Calculated properties

Crystal, Symmetry, Case, Functional, Result
olivine-type magnesium thioaluminate, -, substitutional bromine impurity at the sulfur site (Br_S), the study of a defect in HSE06 (with r²SCAN's lattice and size correction), acceptor transition level of the defect above the valence band maximum (HSE06) 3.44 eV; deepest defect transition level measured from the nearer of the VBM and CBM (HSE06) 0.64 eV; Br donor level below the conduction band minimum (HSE06) 0.64 eV
Hf7B10N2, P-6m2, -, PBEsol, crystallographic density Dx 12.00 g/cm³; signed distance to the hull of all other phases (positive above) 18 meV per atom; density of states at the Fermi level 0.14 per eV per atom
Zr3Nb2MnGe3, Immm, -, r²SCAN, crystallographic density Dx 7.42 g/cm³; signed distance to the hull of all other phases (positive above) 48 meV per atom; E_coh per atom 5.68 eV/atom; density of states at the Fermi level 0.42 per eV per atom
La2PdGe6, Cmce, -, r²SCAN, bulk modulus 87 GPa
NaHf3N4, R-3m, -, PBEsol, magnetic moment 0.0 μB/atom
Cs4Na3CaSbTe3(001) surface, C2/m, -, r²SCAN+rVV10, ionization energy (IE) calculated with a semilocal XC functional 2.24 eV; semilocal EA 0.45 eV
lithium hexafluoroniobate, R-3, -, optB86b-vdW, formation energy -3.2 eV/atom
MgBe4TeSe4, P2_1, -, r²SCAN+rVV10, calculated direct band gap 3.63 eV
AgIn5V6O24, P-1, -, r²SCAN+U, bulk modulus 80 GPa
CoNiBe2, Fm-3m, -, r²SCAN, formation energy -0.4 eV/atom
Ba2AgAsSe, P6_3/mmc, -, r²SCAN+rVV10, shear modulus 29 GPa; E-modulus 73 GPa
Zr4C2SCl3, P-3m1, -, r²SCAN, formation energy -1.7 eV/atom